{"compound": "amorphous 3:1:2 indium-gallium-zinc oxide", "system": "nearest metal to an H on metal at an O vacancy holding one H (charge -1; with two electrons trapped on metals)", "method": "HSE06 on r²SCAN geometries", "remark": "such values missed their lab check; a learned potential made the glass; some sites may ionize in a larger cell; most sites are probably less stable than at charge +1", "size of the quadrupole coupling C_Q of ⁶⁷Zn (mean over 4 sites where that is Zn) [MHz]": 19.5, "size of the quadrupole coupling C_Q of ⁶⁷Zn (lowest of 4 sites where that is Zn) [MHz]": 15.4, "size of the quadrupole coupling C_Q of ⁶⁷Zn (highest of 4 sites where that is Zn) [MHz]": 22.3, "scatter (1σ) of the size of the quadrupole coupling C_Q of ⁶⁷Zn (over 4 sites where that is Zn) [MHz]": 2.9}
{"compound": "amorphous In-Ga-Zn oxide (In:Ga:Zn = 5:1:6)", "system": "nearest metal to an H on metal at interstitial H (charge -1)", "method": "LAK on r²SCAN geometries", "remark": "such values missed their lab check; a learned potential made the glass; some sites include a lasting rearrangement of the glass; most sites probably have a lower form", "size of the quadrupole coupling C_Q of ⁶⁷Zn (mean over 9 sites where that is Zn) [MHz]": 20.4, "size of the quadrupole coupling C_Q of ⁶⁷Zn (lowest of 9 sites where that is Zn) [MHz]": 9.2, "size of the quadrupole coupling C_Q of ⁶⁷Zn (highest of 9 sites where that is Zn) [MHz]": 29.9, "scatter (1σ) of the size of the quadrupole coupling C_Q of ⁶⁷Zn (over 9 sites where that is Zn) [MHz]": 7.6}
{"compound": "amorphous 4:2:3 indium-gallium-zinc oxide", "system": "metal atom (of those within 4 Å) whose 1s level changes most at interstitial H (charge +1)", "method": "LAK on r²SCAN geometries", "remark": "such values missed their lab check; a learned potential made the glass; some sites include a lasting rearrangement of the glass", "size of the quadrupole coupling C_Q of ⁶⁷Zn (mean over 11 sites where that is Zn) [MHz]": 23.6, "size of the quadrupole coupling C_Q of ⁶⁷Zn (lowest of 11 sites where that is Zn) [MHz]": 10.9, "size of the quadrupole coupling C_Q of ⁶⁷Zn (highest of 11 sites where that is Zn) [MHz]": 41.8, "scatter (1σ) of the size of the quadrupole coupling C_Q of ⁶⁷Zn (over 11 sites where that is Zn) [MHz]": 9.9}
{"compound": "amorphous InGaZnO4 (cooled at 3 K/ps)", "system": "nearest metal to an H on metal at an O vacancy holding one H (charge -1; with two electrons trapped on metals)", "method": "LAK on r²SCAN geometries", "remark": "such values missed their lab check; a learned potential made the glass; some sites may ionize in a larger cell; most sites are probably less stable than at charge +1", "size of the quadrupole coupling C_Q of ⁶⁷Zn (mean over 7 sites where that is Zn) [MHz]": 24.6, "size of the quadrupole coupling C_Q of ⁶⁷Zn (lowest of 7 sites where that is Zn) [MHz]": 14.7, "size of the quadrupole coupling C_Q of ⁶⁷Zn (highest of 7 sites where that is Zn) [MHz]": 38.3, "scatter (1σ) of the size of the quadrupole coupling C_Q of ⁶⁷Zn (over 7 sites where that is Zn) [MHz]": 9.4}
{"compound": "amorphous InZnO_x (In/Zn = 1/2)", "system": "metal atom (of those within 4 Å) whose 1s level changes most at an O vacancy (charge +2)", "method": "r2SCAN meta-GGA", "remark": "such values missed their lab check; a learned potential made the glass; some sites include a lasting rearrangement of the glass", "size of the quadrupole coupling C_Q of ⁶⁷Zn (mean over 4 sites where that is Zn) [MHz]": 53.1, "size of the quadrupole coupling C_Q of ⁶⁷Zn (lowest of 4 sites where that is Zn) [MHz]": 48.1, "size of the quadrupole coupling C_Q of ⁶⁷Zn (highest of 4 sites where that is Zn) [MHz]": 55.5, "scatter (1σ) of the size of the quadrupole coupling C_Q of ⁶⁷Zn (over 4 sites where that is Zn) [MHz]": 3.5}
{"compound": "amorphous InZnO_x (In/Zn = 1/3)", "system": "nearest metal to an H on metal at an O vacancy holding one H (charge -1; with two electrons trapped on metals)", "method": "LAK on r²SCAN geometries", "remark": "such values missed their lab check; a learned potential made the glass; most sites may ionize in a larger cell; some sites include a lasting rearrangement of the glass; most sites are probably less stable than at charge +1", "size of the quadrupole coupling C_Q of ⁶⁷Zn (mean over 8 sites where that is Zn) [MHz]": 22.7, "size of the quadrupole coupling C_Q of ⁶⁷Zn (lowest of 8 sites where that is Zn) [MHz]": 14.4, "size of the quadrupole coupling C_Q of ⁶⁷Zn (highest of 8 sites where that is Zn) [MHz]": 34.7, "scatter (1σ) of the size of the quadrupole coupling C_Q of ⁶⁷Zn (over 8 sites where that is Zn) [MHz]": 6.9}
{"compound": "amorphous In-Ga-Zn oxide (In:Ga:Zn = 4:1:1)", "system": "nearest metal to an H on metal at interstitial H (charge -1)", "method": "r2SCAN meta-GGA", "remark": "such values missed their lab check; a learned potential made the glass; some sites include a lasting rearrangement of the glass; most sites probably have a lower form", "size of the quadrupole coupling C_Q of ⁶⁷Zn (mean over 5 sites where that is Zn) [MHz]": 22.2, "size of the quadrupole coupling C_Q of ⁶⁷Zn (lowest of 5 sites where that is Zn) [MHz]": 17.9, "size of the quadrupole coupling C_Q of ⁶⁷Zn (highest of 5 sites where that is Zn) [MHz]": 31.5, "scatter (1σ) of the size of the quadrupole coupling C_Q of ⁶⁷Zn (over 5 sites where that is Zn) [MHz]": 5.7}
{"compound": "amorphous GaZnO_x (Ga/Zn = 1/5)", "system": "metal atom (of those within 4 Å) whose 1s level changes most at interstitial H (charge +1)", "method": "HSE06 on r²SCAN geometries", "remark": "such values missed their lab check; a learned potential made the glass; some sites include a lasting rearrangement of the glass", "size of the quadrupole coupling C_Q of ⁶⁷Zn (mean over 6 sites where that is Zn) [MHz]": 22.3, "size of the quadrupole coupling C_Q of ⁶⁷Zn (lowest of 6 sites where that is Zn) [MHz]": 14.5, "size of the quadrupole coupling C_Q of ⁶⁷Zn (highest of 6 sites where that is Zn) [MHz]": 32.6, "scatter (1σ) of the size of the quadrupole coupling C_Q of ⁶⁷Zn (over 6 sites where that is Zn) [MHz]": 6.0}
{"compound": "amorphous 1:1:2 indium-gallium-zinc oxide", "system": "nearest metal to an H on metal at an O vacancy holding two H (charge 0)", "method": "HSE06 on r²SCAN geometries", "remark": "such values missed their lab check; a learned potential made the glass; some sites include a lasting rearrangement of the glass", "size of the quadrupole coupling C_Q of ⁶⁷Zn (mean over 4 sites where that is Zn) [MHz]": 19.3, "size of the quadrupole coupling C_Q of ⁶⁷Zn (lowest of 4 sites where that is Zn) [MHz]": 13.2, "size of the quadrupole coupling C_Q of ⁶⁷Zn (highest of 4 sites where that is Zn) [MHz]": 34.0, "scatter (1σ) of the size of the quadrupole coupling C_Q of ⁶⁷Zn (over 4 sites where that is Zn) [MHz]": 9.9}
{"compound": "amorphous 2:2:1 indium-gallium-zinc oxide", "system": "metal with a share of the trapped electrons at interstitial H (charge -1; with two electrons trapped on metals)", "method": "LAK on r²SCAN geometries", "remark": "such values missed their lab check; a learned potential made the glass; some sites may ionize in a larger cell; some sites aren't minima in HSE06; some sites include a lasting rearrangement of the glass; most sites are probably less stable than at charge +1", "size of the quadrupole coupling C_Q of ⁶⁷Zn (mean over 6 sites where that is Zn) [MHz]": 24.4, "size of the quadrupole coupling C_Q of ⁶⁷Zn (lowest of 6 sites where that is Zn) [MHz]": 7.4, "size of the quadrupole coupling C_Q of ⁶⁷Zn (highest of 6 sites where that is Zn) [MHz]": 32.9, "scatter (1σ) of the size of the quadrupole coupling C_Q of ⁶⁷Zn (over 6 sites where that is Zn) [MHz]": 10.0, "size of the quadrupole coupling C_Q of ⁷¹Ga (mean over 10 sites where that is Ga) [MHz]": 24.1, "size of the quadrupole coupling C_Q of ⁷¹Ga (lowest of 10 sites where that is Ga) [MHz]": 16.7}
{"compound": "amorphous InZnO_x (In/Zn = 1/5)", "system": "metal with a share of the trapped electrons at an O vacancy holding one H (charge -1; with two electrons trapped on metals)", "method": "HSE06 on r²SCAN geometries", "remark": "such values missed their lab check; a learned potential made the glass; most sites may ionize in a larger cell; most sites are probably less stable than at charge +1", "size of the quadrupole coupling C_Q of ⁶⁷Zn (mean over 6 sites where that is Zn) [MHz]": 29.6, "size of the quadrupole coupling C_Q of ⁶⁷Zn (lowest of 6 sites where that is Zn) [MHz]": 15.3, "size of the quadrupole coupling C_Q of ⁶⁷Zn (highest of 6 sites where that is Zn) [MHz]": 40.4, "scatter (1σ) of the size of the quadrupole coupling C_Q of ⁶⁷Zn (over 6 sites where that is Zn) [MHz]": 9.1}
{"compound": "amorphous 1:2:1 indium-gallium-zinc oxide", "system": "metal with a share of the trapped electrons at interstitial H (charge -1; with two electrons trapped on metals)", "method": "LAK on r²SCAN geometries", "remark": "such values missed their lab check; a learned potential made the glass; some sites may ionize in a larger cell; some sites include a lasting rearrangement of the glass; most sites are probably less stable than at charge +1", "size of the quadrupole coupling C_Q of ⁶⁷Zn (mean over 4 sites where that is Zn) [MHz]": 23.3, "size of the quadrupole coupling C_Q of ⁶⁷Zn (lowest of 4 sites where that is Zn) [MHz]": 14.3, "size of the quadrupole coupling C_Q of ⁶⁷Zn (highest of 4 sites where that is Zn) [MHz]": 28.3, "scatter (1σ) of the size of the quadrupole coupling C_Q of ⁶⁷Zn (over 4 sites where that is Zn) [MHz]": 6.3}